Relaxed structures from a DFT study of Cd on Al's site at the Sb core of the 30° Shockley partial in AlSb (F-43m)

They can include metastable forms and reference structures, such as a clean host or a free molecule. Learned potentials proposed many of the starting structures, and made any amorphous part.

The defect in the dipole's cell (Al287CdSb288, charge -2, net moment 1 μB), relaxed in r2SCAN:
576
Lattice="23.3494 -21.4254 1.0394 22.1577 21.4254 -0.9375 0 0 17.4789" pbc="T T T"
Sb 13.609 10.246 -0.4
Al 16.15 11.128 -0.263
Al 31.297 11.147 -0.327
Sb 18.731 6.683 -0.215
Sb 26.311 6.671 -0.179
Al 21.258 7.563 -0.178
Al 28.826 7.559 -0.237
Sb 21.229 10.236 -0.19
Sb 28.793 10.228 -0.24
Al 23.753 11.121 -0.184
Sb 16.18 13.811 -0.234
Al 18.72 14.697 -0.154
Al 26.271 14.684 -0.175
Al 26.385 4 -0.119
Sb 23.752 13.793 -0.143
Sb 26.291 17.348 -0.092
Sb 18.785 17.373 -0.06
Al 24.009 0.437 0.035
Al 16.593 0.453 0.015
Al 21.325 18.281 -0.03
Sb 14.151 -0.492 0.066
Al 14.139 -3.172 0.273
Al 29.267 -3.116 0.252
Sb 31.91 -7.556 0.421
Sb 34.462 -3.906 0.415
Al 11.694 -6.882 0.482
Al 34.442 -6.61 0.523
Sb 11.719 -4.263 0.479
Sb 9.138 -7.629 0.649
Al 6.637 -3.163 0.754
Al 37.024 -3.064 0.911
Sb 6.674 -0.515 0.909
Al 4.264 0.459 1.037
Sb 44.871 -0.463 1.18
Al 42.383 0.448 1.241
Sb 4.634 3.124 1.341
Sb 37.189 -0.404 1.37
Al 7.212 4.009 1.458
Sb 7.237 6.699 1.5
Al 37.579 4.078 1.62
Sb 37.623 6.739 1.659
Al 9.791 7.551 1.702
Sb 12.439 3.06 1.832
Sb 35.071 3.259 1.811
Al 32.588 7.622 1.806
Sb 32.571 10.279 1.832
Al 12.343 11.176 1.759
Sb 10.49 -0.683 1.927
Al 14.957 3.997 1.946
Sb 14.913 6.682 1.866
Sb 30.095 6.68 1.94
Sb 17.431 10.247 1.935
Al 30.158 4.006 2.005
Sb 22.529 6.675 2.016
Al 17.445 7.567 1.956
Al 25.049 7.562 2.007
Sb 25.018 10.234 1.997
Al 19.963 11.131 1.993
Al 27.537 11.126 1.954
Sb 19.979 13.808 2.033
Sb 27.532 13.794 1.991
Sb 32.737 -0.451 2.119
Sb 20.079 3.116 2.063
Sb 27.652 3.109 2.069
Al 22.598 4.002 2.078
Al 22.508 14.701 2.053
Sb 22.561 17.376 2.146
Al 25.09 18.287 2.123
Sb 25.303 -0.457 2.219
Al 12.852 0.412 2.183
Al 20.251 0.446 2.229
Al 27.812 0.438 2.181
Sb 17.755 -0.45 2.263
Sb 20.398 -18.297 2.401
Al 22.922 -17.394 2.37
Sb 22.994 -14.716 2.448
Al 22.991 -6.688 2.448
Sb 22.929 -4.014 2.372
Al 17.878 -3.124 2.389
Al 25.449 -3.127 2.379
Al 17.975 -13.805 2.508
Al 25.526 -13.827 2.463
Sb 17.979 -11.136 2.532
Sb 25.548 -11.147 2.487
Al 28.08 -10.257 2.537
Al 20.496 -10.249 2.484
Sb 20.472 -7.576 2.463
Sb 28.071 -7.578 2.502
Al 15.424 -6.706 2.535
Sb 15.382 -4.035 2.474
Sb 30.562 -4.008 2.48
Al 33.088 -3.075 2.532
Al 30.604 -6.686 2.582
Al 10.424 -3.267 2.581
Al 35.051 0.72 2.619
Sb 33.166 -11.174 2.688
Al 12.943 -10.296 2.668
Sb 12.931 -7.642 2.693
Sb 35.715 -7.551 2.739
Al 7.883 -6.715 2.847
Sb 7.891 -4.056 2.912
Al 38.265 -6.699 2.98
Sb 38.322 -4.02 3.072
Cd 8.167 0.477 3.077
Al 40.886 -3.143 3.174
Sb 3.075 -0.457 3.243
Al 0.589 0.452 3.303
Sb 41.14 -0.474 3.407
Al 38.647 0.399 3.509
Sb 8.534 3.19 3.638
Sb 38.801 3.099 3.754
Al 11.086 3.958 3.945
Sb 11.099 6.657 3.914
Al 36.369 7.614 3.863
Al 33.868 4.182 4.007
Sb 33.83 6.82 3.997
Al 13.622 7.578 4.027
Sb 13.622 10.27 3.97
Al 31.312 11.152 4.036
Al 28.834 7.574 4.129
Sb 28.8 10.243 4.128
Al 16.158 11.148 4.109
Sb 16.178 13.83 4.141
Sb 16.259 3.115 4.171
Sb 31.425 3.109 4.177
Al 18.787 4.002 4.229
Al 26.385 4.001 4.248
Sb 18.726 6.678 4.157
Sb 26.32 6.675 4.189
Al 21.254 7.562 4.194
Sb 21.232 10.238 4.179
Al 23.757 11.128 4.186
Sb 23.767 13.802 4.225
Al 18.718 14.705 4.222
Al 26.289 14.7 4.193
Al 31.519 0.414 4.329
Sb 23.874 3.111 4.273
Sb 18.775 17.38 4.323
Sb 26.339 17.37 4.276
Al 21.314 18.284 4.346
Sb 21.535 -0.452 4.413
Sb 29.019 -0.458 4.411
Al 16.437 0.447 4.413
Al 24.036 0.44 4.394
Sb 24.17 -18.293 4.546
Al 21.656 -3.123 4.546
Sb 13.936 -0.469 4.482
Al 19.146 -17.401 4.602
Al 26.718 -17.401 4.566
Sb 26.788 -14.717 4.648
Al 21.736 -13.825 4.64
Sb 24.259 -7.58 4.642
Al 19.206 -6.688 4.647
Sb 19.147 -4.016 4.577
Sb 26.729 -4.02 4.588
Al 14.097 -3.139 4.645
Al 29.254 -3.121 4.63
Sb 19.216 -14.72 4.676
Al 29.33 -13.827 4.722
Sb 21.753 -11.146 4.667
Sb 29.359 -11.14 4.735
Al 16.721 -10.25 4.727
Al 24.278 -10.257 4.667
Sb 16.696 -7.582 4.712
Al 26.787 -6.694 4.672
Sb 14.215 -11.158 4.829
Sb 31.915 -7.555 4.791
Sb 11.601 -4.024 4.849
Sb 34.481 -3.905 4.781
Al 31.901 -10.252 4.851
Al 11.641 -6.701 4.857
Al 34.45 -6.611 4.89
Sb 9.136 -7.611 5.01
Al 6.7 -3.131 5.168
Al 35.11 0.72 5.234
Al 37.064 -3.098 5.261
Sb 6.87 -0.481 5.359
Al 4.406 0.442 5.42
Sb 44.819 -0.459 5.571
Al 42.323 0.447 5.644
Sb 37.421 -0.473 5.719
Sb 4.648 3.126 5.697
Al 7.212 4.032 5.784
Sb 7.243 6.713 5.886
Al 37.606 4.081 5.957
Sb 37.632 6.741 6.024
Sb 35.115 3.235 6.134
Al 9.8 7.551 6.067
Al 12.344 11.179 6.131
Sb 12.411 3.068 6.196
Sb 14.906 6.673 6.238
Al 32.581 7.637 6.208
Sb 32.567 10.292 6.214
Al 14.942 3.985 6.325
Al 30.147 4.013 6.342
Sb 30.09 6.687 6.309
Al 17.44 7.563 6.328
Sb 17.43 10.243 6.302
Al 27.535 11.121 6.325
Sb 20.08 3.116 6.432
Sb 27.644 3.111 6.439
Al 22.598 4.001 6.448
Sb 22.529 6.674 6.384
Al 25.05 7.56 6.374
Sb 25.016 10.232 6.366
Al 19.964 11.128 6.362
Sb 19.985 13.804 6.399
Sb 27.526 13.788 6.365
Al 22.514 14.701 6.419
Sb 32.957 -0.391 6.472
Sb 22.572 17.376 6.507
Al 25.099 18.291 6.479
Sb 17.753 -0.451 6.59
Sb 25.271 -0.46 6.608
Al 20.25 0.445 6.574
Al 27.769 0.438 6.58
Al 22.914 -17.395 6.739
Sb 22.924 -4.016 6.747
Al 17.867 -3.123 6.747
Al 12.632 0.421 6.655
Sb 20.385 -18.297 6.774
Sb 22.992 -14.716 6.817
Al 25.524 -13.823 6.831
Sb 20.469 -7.574 6.837
Al 22.988 -6.689 6.821
Sb 15.369 -4.029 6.827
Sb 30.588 -3.987 6.844
Al 25.442 -3.129 6.753
Al 17.981 -13.802 6.874
Sb 17.981 -11.132 6.904
Sb 25.551 -11.142 6.855
Al 28.084 -10.251 6.908
Al 20.497 -10.247 6.856
Sb 28.081 -7.569 6.871
Al 15.421 -6.699 6.895
Al 30.617 -6.671 6.949
Al 33.12 -3.04 6.889
Al 12.937 -10.278 7.012
Sb 12.921 -7.621 7.006
Sb 33.169 -11.174 7.061
Sb 35.711 -7.548 7.114
Al 10.385 -3.223 7.123
Al 7.883 -6.749 7.226
Sb 7.885 -4.099 7.317
Al 38.259 -6.693 7.363
Sb 38.305 -4.012 7.47
Al 40.866 -3.133 7.556
Sb 10.411 -0.635 7.591
Sb 3.087 -0.45 7.571
Al 8.021 0.439 7.583
Al 0.606 0.458 7.645
Sb 41.051 -0.456 7.825
Al 38.548 0.474 7.965
Sb 8.461 3.089 7.981
Sb 38.785 3.147 8.137
Al 36.366 7.616 8.225
Al 11.052 3.898 8.32
Al 33.867 4.059 8.348
Sb 11.066 6.611 8.287
Sb 13.61 10.248 8.339
Sb 33.855 6.729 8.352
Al 13.599 7.549 8.396
Al 31.3 11.15 8.412
Sb 16.269 3.109 8.539
Sb 31.39 3.136 8.534
Sb 18.729 6.683 8.527
Al 28.826 7.561 8.502
Sb 28.794 10.231 8.5
Al 16.151 11.13 8.477
Sb 16.182 13.813 8.507
Al 31.604 0.474 8.615
Sb 23.87 3.108 8.645
Al 18.789 4.007 8.597
Al 26.383 4 8.62
Sb 26.311 6.672 8.561
Al 21.257 7.565 8.563
Sb 21.233 10.24 8.55
Al 23.758 11.13 8.556
Sb 23.764 13.805 8.597
Al 18.722 14.698 8.586
Al 26.286 14.704 8.563
Sb 26.322 17.377 8.649
Sb 29.097 -0.449 8.743
Sb 18.788 17.374 8.68
Al 21.329 18.282 8.709
Sb 14.042 -0.466 8.813
Sb 21.492 -0.452 8.79
Al 16.513 0.44 8.773
Al 23.999 0.436 8.775
Sb 24.175 -18.289 8.909
Al 26.723 -17.395 8.918
Sb 19.129 -4.013 8.945
Al 21.641 -3.124 8.916
Al 19.147 -17.395 8.979
Sb 19.216 -14.716 9.046
Sb 26.788 -14.713 9.014
Al 21.737 -13.824 9.01
Sb 21.757 -11.146 9.036
Al 24.282 -10.256 9.037
Sb 24.266 -7.579 9.01
Al 19.193 -6.686 9.017
Al 26.793 -6.69 9.04
Sb 26.74 -4.014 8.953
Al 14.105 -3.142 9.014
Al 29.268 -3.116 8.992
Al 29.328 -13.82 9.097
Sb 29.358 -11.135 9.109
Al 16.709 -10.25 9.095
Sb 16.68 -7.58 9.081
Sb 14.195 -11.143 9.19
Al 31.9 -10.253 9.221
Sb 31.911 -7.556 9.163
Al 11.682 -6.812 9.234
Sb 11.67 -4.184 9.233
Sb 34.462 -3.906 9.156
Al 34.443 -6.611 9.264
Sb 9.144 -7.626 9.387
Al 6.677 -3.125 9.524
Al 37.023 -3.064 9.651
Sb 6.753 -0.444 9.754
Al 4.289 0.464 9.799
Sb 44.872 -0.463 9.925
Al 42.383 0.448 9.983
Sb 37.185 -0.404 10.106
Sb 4.613 3.133 10.073
Al 7.188 3.994 10.158
Sb 7.239 6.684 10.249
Al 37.579 4.078 10.356
Sb 37.623 6.738 10.392
Al 9.792 7.538 10.439
Sb 35.07 3.26 10.549
Al 32.589 7.62 10.543
Al 12.341 11.169 10.5
Sb 12.425 3.055 10.566
Sb 14.906 6.673 10.605
Sb 32.573 10.276 10.568
Al 14.948 3.989 10.687
Al 30.158 4.005 10.743
Sb 30.096 6.68 10.678
Al 17.439 7.563 10.697
Al 25.046 7.559 10.747
Sb 17.428 10.243 10.674
Sb 25.015 10.231 10.737
Al 19.961 11.129 10.732
Al 27.533 11.12 10.693
Sb 27.525 13.788 10.731
Sb 20.074 3.114 10.803
Sb 27.653 3.109 10.807
Al 22.594 3.999 10.818
Sb 22.526 6.672 10.756
Sb 19.979 13.807 10.773
Al 22.509 14.701 10.791
Sb 10.362 -0.654 10.913
Sb 32.737 -0.451 10.858
Al 27.813 0.437 10.917
Sb 22.564 17.376 10.885
Al 25.093 18.286 10.86
Sb 17.724 -0.45 11.005
Sb 25.305 -0.457 10.952
Al 12.745 0.409 10.979
Al 20.228 0.443 10.968
Sb 20.399 -18.297 11.14
Al 22.923 -17.393 11.107
Sb 22.929 -4.016 11.107
Al 17.864 -3.122 11.129
Al 25.448 -3.127 11.116
Sb 22.993 -14.715 11.187
Al 17.976 -13.806 11.244
Al 25.524 -13.827 11.201
Sb 25.548 -11.147 11.227
Al 20.496 -10.249 11.221
Sb 20.472 -7.576 11.197
Sb 28.07 -7.577 11.244
Al 22.991 -6.689 11.185
Sb 15.363 -4.024 11.208
Sb 30.562 -4.009 11.219
Sb 17.979 -11.136 11.267
Al 28.079 -10.255 11.281
Al 15.417 -6.696 11.274
Al 30.604 -6.686 11.323
Al 33.088 -3.075 11.272
Sb 33.165 -11.184 11.43
Al 12.94 -10.284 11.403
Sb 12.923 -7.627 11.429
Al 10.394 -3.232 11.395
Al 35.05 0.721 11.358
Sb 35.713 -7.556 11.48
Al 7.88 -6.747 11.587
Al 38.262 -6.702 11.72
Sb 7.89 -4.093 11.662
Sb 38.32 -4.022 11.811
Al 40.883 -3.145 11.912
Al 8.172 0.432 11.892
Sb 3.075 -0.457 11.987
Al 0.585 0.454 12.047
Sb 41.131 -0.475 12.143
Al 38.64 0.399 12.246
Sb 8.484 3.084 12.348
Sb 38.8 3.1 12.492
Al 36.37 7.608 12.596
Al 11.065 3.897 12.684
Al 33.868 4.181 12.746
Sb 11.07 6.609 12.658
Sb 33.83 6.818 12.736
Sb 13.609 10.245 12.71
Al 13.602 7.546 12.767
Al 16.147 11.134 12.848
Al 31.314 11.134 12.775
Sb 16.253 3.105 12.91
Sb 31.425 3.109 12.915
Sb 18.722 6.673 12.897
Sb 26.319 6.672 12.927
Al 21.251 7.56 12.933
Al 28.833 7.569 12.868
Sb 21.23 10.235 12.918
Sb 28.799 10.237 12.866
Al 23.756 11.127 12.926
Sb 16.171 13.819 12.88
Al 26.29 14.7 12.934
Sb 23.875 3.109 13.011
Al 18.783 3.997 12.969
Al 26.385 3.999 12.986
Sb 23.766 13.803 12.965
Al 18.712 14.698 12.96
Sb 26.335 17.375 13.02
Sb 21.54 -0.454 13.139
Sb 29.019 -0.458 13.148
Al 24.04 0.439 13.127
Al 31.518 0.413 13.067
Sb 18.768 17.374 13.06
Al 21.306 18.28 13.082
Al 16.418 0.436 13.171
Sb 24.165 -18.292 13.287
Al 19.145 -17.4 13.341
Al 26.711 -17.396 13.306
Sb 19.149 -4.02 13.308
Sb 26.728 -4.019 13.326
Al 21.657 -3.125 13.282
Sb 13.905 -0.475 13.258
Sb 19.214 -14.72 13.414
Sb 26.784 -14.715 13.39
Al 21.734 -13.824 13.378
Sb 21.751 -11.146 13.405
Al 24.276 -10.258 13.407
Sb 16.699 -7.585 13.442
Sb 24.259 -7.581 13.38
Al 19.209 -6.691 13.383
Al 26.785 -6.692 13.412
Al 14.095 -3.144 13.396
Al 29.253 -3.12 13.368
Al 29.327 -13.834 13.464
Sb 29.359 -11.146 13.476
Al 16.722 -10.253 13.462
Sb 31.914 -7.559 13.531
Sb 34.479 -3.907 13.52
Sb 14.218 -11.165 13.555
Al 31.9 -10.257 13.591
Al 11.644 -6.719 13.613
Al 34.448 -6.614 13.63
Sb 11.604 -4.045 13.621
Sb 9.141 -7.632 13.748
Al 6.706 -3.157 13.888
Al 37.062 -3.099 14
Al 35.108 0.72 13.973
Sb 6.901 -0.477 14.052
Al 4.399 0.445 14.16
Sb 44.8 -0.462 14.302
Al 42.309 0.449 14.379
Sb 4.633 3.123 14.443
Sb 37.419 -0.473 14.459
Al 7.201 3.992 14.532
Sb 7.244 6.681 14.615
Al 37.605 4.08 14.696
Sb 37.631 6.74 14.762
Al 9.794 7.538 14.81
Sb 35.114 3.235 14.874
Al 32.581 7.63 14.949
Al 12.34 11.171 14.87
Sb 12.394 3.037 14.953
Sb 14.895 6.657 14.979
Sb 30.089 6.684 15.048
Sb 17.424 10.234 15.041
Sb 32.568 10.284 14.957
Al 14.936 3.968 15.063
Al 30.147 4.01 15.081
Sb 22.529 6.672 15.122
Al 17.432 7.553 15.066
Al 25.05 7.557 15.112
Sb 25.013 10.227 15.105
Al 19.958 11.122 15.1
Al 27.532 11.112 15.063
Sb 19.978 13.798 15.138
Sb 27.519 13.777 15.105
Sb 32.955 -0.391 15.211
Sb 20.084 3.115 15.169
Sb 27.644 3.11 15.178
Al 22.601 4 15.186
Al 22.507 14.696 15.157
Sb 22.559 17.37 15.244
Al 25.084 18.285 15.222
Sb 17.79 -0.46 15.311
Sb 25.273 -0.46 15.343
Al 20.277 0.445 15.304
Al 27.77 0.437 15.318
Sb 20.383 -18.297 15.514
Al 22.912 -17.393 15.482
Sb 22.925 -4.017 15.483
Al 17.882 -3.131 15.485
Al 25.443 -3.129 15.491
Al 12.665 0.402 15.486
Sb 22.988 -14.714 15.557
Al 17.981 -13.803 15.612
Al 25.52 -13.823 15.573
Sb 17.98 -11.134 15.641
Sb 25.548 -11.142 15.595
Al 20.497 -10.248 15.595
Al 28.081 -10.249 15.645
Sb 20.47 -7.576 15.574
Sb 28.079 -7.568 15.609
Al 15.432 -6.715 15.632
Al 22.988 -6.69 15.559
Sb 15.387 -4.045 15.559
Sb 30.587 -3.986 15.583
Al 33.119 -3.04 15.628
Al 12.945 -10.309 15.746
Sb 12.94 -7.659 15.737
Al 30.616 -6.67 15.688
Sb 33.165 -11.185 15.8
Sb 35.709 -7.555 15.853
Al 10.385 -3.299 15.903
Al 7.879 -6.776 15.955
Sb 7.872 -4.129 16.046
Al 38.256 -6.697 16.102
Sb 38.302 -4.016 16.209
Al 40.863 -3.134 16.295
Sb 3.061 -0.456 16.294
Al 7.989 0.443 16.33
Al 0.586 0.459 16.368
Sb 10.386 -0.686 16.5
Sb 41.046 -0.457 16.564
Al 38.545 0.475 16.705
Sb 8.46 3.084 16.739
Sb 38.783 3.149 16.877
Sb 11.063 6.612 17.032
Al 36.368 7.608 16.967
Al 11.054 3.9 17.075
Al 33.866 4.058 17.089
Sb 33.855 6.727 17.095
Al 13.598 7.547 17.138
Sb 16.278 3.112 17.277
Sb 31.389 3.135 17.274
Al 18.797 4.009 17.334
Al 31.603 0.473 17.355
Sb 23.872 3.108 17.384
Sb 21.505 -0.453 17.527
Sb 29.095 -0.449 17.484
Sb 24.174 -18.29 17.65
Al 19.145 -17.394 17.719
Al 26.724 -17.401 17.679
Sb 19.139 -4.017 17.685
Sb 26.739 -4.013 17.693
Al 21.649 -3.124 17.655
Sb 19.214 -14.715 17.787
Sb 26.786 -14.717 17.753
Al 21.735 -13.823 17.751
Al 29.326 -13.825 17.827
Sb 21.756 -11.145 17.776
Sb 29.357 -11.139 17.839
Al 16.712 -10.257 17.835
Al 24.28 -10.255 17.778
Sb 16.688 -7.587 17.821
Sb 24.265 -7.578 17.75
Al 19.199 -6.69 17.757
Al 26.792 -6.689 17.779
Sb 14.2 -11.153 17.933
Al 31.898 -10.253 17.957
